We ran r²SCAN+rVV10 on a rhenium atom occupying a bismuth lattice site (Re_Bi) in Bi2Ge3O9 [P6_3/m] (site fraction 1/4) and found that its substitution energy E_sub is 3.86 eV. We ran DFT-r2SCAN on Ca substituting for Ti in AlB2-type TiB2 [P6/mmm] (1 in 8) and found that its substitution energy E_sub is 4.18 eV. We ran DFT-r2SCAN on a chlorine atom occupying a sulfur lattice site (Cl_S) in Y4SeS2 [R-3m] (site fraction 1/8) and found that its near-Fermi-level density of states (DOS, window half-width ≈ 0.4 eV) is 0.557 states/eV per atom. When BiInTi4N2 [P-6m2] is calculated with PET-OMAD-S (machine-learned potential), the B_0 is 130 GPa.